Computed values

Sc2Ti2O7 [C2/m], Mg substituting for Sc, 25% Mg
functional: r²SCAN
total spin magnetic moment of the cell: 1 μB
highest spin moment of any atom: 0.149 μB

FeSi-type RuSi [P213]
functional: GGA-PBE
lattice constant a: 4.739 Å
ρ: 8.058 g/cm³
average nearest-neighbour interatomic distance: 2.400 Å
shortest nearest-neighbor distance: 2.400 Å
experimental value: a = 4.7 Å (cubic, T^4), density = 8.3 g/cm³ (cubic, T^4)

BiSbSeTe2 [R3m], sheet, 1 layer
functional: PBE+D3(BJ)
electron effective mass m*: 0.10 m0

VZrN2 [P-3m1], neutral vacant zirconium site, -4.5% biaxial epitaxial strain on (0001) (ordered-phase indexing), 36-atom simulation cell, elemental phases as reference
functional: SevenNet-0 (machine-learned potential)
formation energy E_f: -0.4 eV